Calculated properties

An N atom (in C4H12NSi; bonded to 2 C and Si) of the adsorbed product of the step Si-H* + SiH2(NEt2)2 → Si-SiH2(NEt2)* + HNEt2 on H–Si(100)(2×1) with one Si–H bond per dimer atom (at a coverage of 0.85/nm²) was studied in r2SCAN+rVV10 (remark: the product may have lower forms), where its bond length d(N-C) equals 1.46 Å, its bond length d(N-Si) equals 1.71 Å and its vertical position with respect to the top non-H surface atom prior to adsorption equals 3.2 Å.
An N atom (bonded to 2 C and Al; accepting an H bond from N; one of 3 alike) of intact adsorbed Al(NMe2)3 on β-Si3N4 (0001) with surface densities of 6.0 nm⁻² for NH2 and 6.0 nm⁻² for NH (at a coverage of 0.67/nm²) was studied in r2SCAN+rVV10, where its bond length d(N-C) equals 1.45 Å, its bond length d(N-Al) equals 1.84 Å, its H-to-acceptor distance in the hydrogen bond received from nitrogen equals 2.24 Å and its vertical position with respect to the top non-H surface atom prior to adsorption equals 2.3 Å.